| crystal | space group | system | functional | remark | result |
|---|---|---|---|---|---|
| wurtzite AlN | P63mc | Hf on Al's site next to Zn on Al's site, charge -1, spin 1/2, about Cs symmetry, nucleus: N with 4 Al at 1.87 to 1.90 Å, 3.66 Å from the atom with the most spin, mean of 2 alike | DD-PBE0 on HSE06 geometries | - | isotropic ¹⁴N hfcc 14.1 MHz; dipolar hyperfine coupling T of ¹⁴N (A∥ = A_iso + 2T) 1.01 MHz; spin density integrated over the atom's Voronoi cell 0.037 electrons |
| c-BN | - | missing B atom complexed with H in an interstitial position, charge +1, spin 3/2, about C3v symmetry, nucleus: N with 4 B at 1.57 Å, 2.41 Å from the atom with the most spin, mean of 3 alike | DD-PBE0 on HSE06 geometries | a state with opposed spins is lower; not HSE06's ground state | isotropic ¹⁴N hfcc 2.56 MHz; dipolar hyperfine coupling T of ¹⁴N (A∥ = A_iso + 2T) 1.32 MHz; ¹⁴N NQCC 0.48 MHz; spin density integrated over the atom's Voronoi cell 0.061 electrons |
| gallium nitride (GaN) | - | Li dopant on a Ga site complexed with a P dopant on a N site, charge -1, spin 1/2, about C3v symmetry, nucleus: N with 4 Ga at 1.95 to 1.96 Å, 3.4 Å from the atom with the most spin, mean of 3 alike | DD-PBE0 on HSE06 geometries | - | isotropic ¹⁴N hfcc 4.75 MHz; dipolar hyperfine coupling T of ¹⁴N (A∥ = A_iso + 2T) 1.77 MHz; ¹⁴N NQCC 0.25 MHz; spin density integrated over the atom's Voronoi cell 0.033 electrons |